{"compound": "2H-MoSe2 (P63/mmc) with V on 4.17% of the Mo sites (6.7×10²⁰ cm⁻³)", "system": "bulk layered crystal, periodic array of neutral dopants, at the undoped r2SCAN+rVV10 lattice, no spin-orbit coupling", "method": "LAK on r2SCAN+rVV10 geometries", "remark": "the same calculation in HSE06 missed its lab check", "rigid-band optical mass of the undoped host at the same hole density [m_0]": 0.992, "bare plasma frequency ωp of the pristine host under rigid-band p-type doping to the same carrier density [eV]": 0.967}
{"compound": "As1 Ga1", "space_group": "F4̄3m", "system": "bismuth on the arsenic sublattice at the As-core Lomer dislocation, Burgers vector 1/2⟨110⟩, line along ⟨110⟩, glide plane (001), core structure: 5/7 ring, one defect per 16.0 Å of line", "method": "r2SCAN meta-GGA", "remark": "the crystal between the cell's cores is strongly sheared", "nearest-neighbor distance of Bi in bulk, q = 0 [angstrom]": 2.64, "Lowdin charge of Bi, bulk defect in charge state 0 [e]": 0.20, "bulk defect relaxation volume (q = 0) [Å3]": 15.7}
{"compound": "In on Si's site with added H near the interface of pseudomorphic Si0.75Ge0.25 on Si(001)", "system": "depth in Si = 3.4 Å, relative to interface 1", "method": "HISS", "remark": "one site in one model; not checked against measurements", "ΔE(passivation) with H₂ molecules as the source or sink of atoms, for εF at midgap in Si₀.₇₅Ge₀.₂₅ (negative values exothermic) [eV]": 0.51}
{"compound": "a 3-atom Fe cluster on Ta(110)", "system": "lowest form found, unreacted with the surface", "method": "r2SCAN+rVV10", "remark": "this method missed its lab check", "average adatom–adatom binding energy per atom of the cluster, isolated-adatom reference (positive = attractive) [eV]": 0.17, "detachment energy of one atom to an isolated adatom [eV]": 0.34, "E_f/atom, referenced to the bulk metal [eV]": 0.36, "E_bind per atom, free-atom reference (positive = stable) [eV]": 4.53}
{"compound": "(0001) face of α-quartz (SiO₂) carrying 9.7 geminal silanol groups per square nanometre", "system": "ordered monolayer of the aminosilane C11H19NSi (O-H* + R-SiMe2(NMe2) → O-SiMe2R* + HNMe2, R = benzyl), surface density 3.25 molecules per nm², 2 in each cell", "method": "r2SCAN+rVV10 on rev-vdW-DF2 geometries", "remark": "not checked against measurements", "SAM formation energy per molecule vs the unfunctionalized surface and gas-phase precursor (negative if exothermic) [eV]": -0.55}
{"compound": "CH₃C(CH₃)NH/HfN(100) with mixed Hf/N termination", "method": "RPBE//rev-vdW-DF2", "remark": "the same calculation in rev-vdW-DF2 missed its lab check", "adsorption energy E_ads (negative = bound) [eV]": -0.85, "formation energy E_f with respect to gaseous CH₄, NH₃ and H₂ [eV]": 2.63}
{"compound": "gaseous Tb(bipy)(hfac)3", "system": "from the crystal with space group P1̄, 4 formula units per primitive cell, an ordered model of a disordered crystal", "method": "rev-vdW-DF2", "electric dipole moment [D]": 10.69, "average Tb–O bond length [angstrom]": 2.334, "average Tb–N bond length [angstrom]": 2.527}
{"compound": "surface-hydroxylated bixbyite-structured In₂O₃(111) bearing 3.4 bridge-bonded OH per nm²", "system": "reacted hexafluoroacetylacetone (enol) (split into C5HF6O2 (on In) and H (on O)), adsorption density 0.56 nm⁻²", "method": "r2SCAN on r2SCAN+rVV10 geometries", "remark": "other products may be lower", "ΔVL on adsorption with respect to the adsorbate-free substrate [eV]": 0.29}
{"compound": "MoP(PF₃)₃* → MoP(PF₃)₂* + PF₃* on the Mo/N-terminated β-Mo₂N(001) surface", "method": "RPBE//rev-vdW-DF2", "remark": "the program warned about an electronic state; only an estimate, as no saddle converged", "activation energy from the adsorbed reactant [eV]": 0.79}
{"compound": "bare Mo(110)", "system": "O atom (bonded to C) of intact adsorbed Co(CO)3(NO), coverage 0.89 per nm²", "method": "RPBE ΔSCF on r2SCAN+rVV10 geometries", "remark": "not checked against measurements; a charge-transfer final state, so the main line may lie higher", "O 1s BE shift (after adding the work function of the surface without adsorbates, reference: O attached to C in Co(CO)₃(NO) vapor) [eV]": -3.04}
{"compound": "Hf₀.₅Zr₀.₅O₂:Sr (Pca2₁, 3.12% cation-site substitution, 1.56% of O sites vacant for charge balance)", "system": "in-plane cell vectors of the polar phase's (111) plane scaled by +3% biaxial strain, own orientation of lowest energy, one special quasi-random Zr₁₆Hf₁₅SrO₆₃ cell", "method": "DFT-LDA", "remark": "not checked against measurements", "film energy relative to the polar orthorhombic phase (Pca2_1) film [meV per formula unit]": 0.0}
{"compound": "As replacing Si at the (114)[11̄0] STGB in C11b WSi₂", "system": "solute swapped for a Si atom 1.7 Å from the plane of the boundary, one per 0.82 nm² of boundary area", "method": "r2SCAN meta-GGA", "remark": "not checked against measurements", "energy of the segregated solute minus that of the solute on a substitutional site in bulk WSi₂ [eV]": -0.34}